First-principles data

Al₃Ga₅AsSb₇ [Pmm2] by LAK (remark: doubtful: it includes the strain energy of another functional's geometry) → formation energy from the elements -0.28 eV atom⁻¹